Simulation summary

| crystal | symmetry | method | B_0 [GPa] |
|---|---|---|---|
| PdCd₆O₈ | Fm3̄m | DFT-r2SCAN | 136 |
| LaTlTe₄ | P4/nbm | r2SCAN+rVV10 | 34 |
| Sr3Si2As4 | C2/c | r2SCAN+rVV10 | 48 |
| V₃GeC₂ | P6₃/mmc | DFT-r2SCAN | 201 |